Formula	Symmetry	System	Method	Remark	Result
Ca5Pb2HgBr16	Cm, No. 8	-	HSEsol	-	calculated minimum vertical gap between the valence and conduction bands 3.23 eV; density 4.19 g/cc; decomposition energy (negative if stable) 18 meV per atom
orthorhombic CaZrO3	Pnma	-	r2SCAN	-	elongation of the equilibrium crystal habit 1.04; equilibrium crystal shape (ECS) flatness 1.01; area fraction of the dominant facet family in the Wulff shape 43 %; mean surface energy of the equilibrium morphology 1.356 J/m²; energy of formation of a 5 nm nanocrystal -3.455 eV atom⁻¹; sphericity of the Wulff shape 0.94
La2Au	Pnma, No. 62	(1 1 1) slab	r2SCAN	perhaps lowered by a distortion	surface energy 0.89 J/m²
CsDyO2	P6_3/mmc, No. 194	-	HSE06	4f levels left out	calculated band-gap energy 4.18 eV
CaS3	P-421m	(101) surface	r2SCAN	-	surface energy 0.32 J/m²
ScNiSn	Pnma, No. 62	(2 1 0) slab, no spin	r2SCAN	-	work function 3.86 eV
Cu2TeCl2	R3, No. 146	-	r²SCAN+rVV10	-	volume 25.7 Å³/atom
Sm2TlTe	Cmcm, No. 63	neutral vacant thallium site	r²SCAN+rVV10	4f moments left out	M_tot(with vacancy) − M_tot(pristine) 0.00 μ_B
Ti2GeSi	P2_1/m, No. 11	carbon interstitial	r2SCAN	-	binding energy of a single interstitial C atom -1.53 eV; effective volume of one added carbon atom 6.5 Å^3; C-induced change in net cell magnetic moment (one atom added) 0.00 μ_B
Rb2TeO3	C2/m, No. 12	-	HSE06	-	enthalpy of formation -1.46 eV atom⁻¹
parakeldyshite (Na2ZrSi2O7)	-	-	HSE06	-	calculated band-gap energy 6.51 eV
Sr3As4	Fdd2, No. 43	(0 1 0) slab	r²SCAN+rVV10	about 0.4 eV more on a face of like energy	electron affinity E_ea calculated with a semilocal XC functional 2.79 eV; depth of the valence band maximum below the vacuum level in semilocal DFT 3.62 eV